First-principles data

According to PBEsol, PdCu₂ (No. 139) has a N(E) within ~0.2 eV of EF of 0.280 states/eV per atom, an average electron speed at the Fermi level of 8.517 10⁵ m/s, a polarization-averaged intraband plasma energy of 6.574 eV, an in-plane Drude plasma frequency of 6.311 eV, a Drude ħω_p (c-axis component) of 7.070 eV and an orientation-averaged ρλ product of 9.867 10⁻¹⁶ Ω m².
At the rVV10 level, Sn₂S₃Te (No. 6) (constrained to the W₂S₃Te lattice) shows a N(E) within ~0.2 eV of EF of 0.416 states/eV per atom.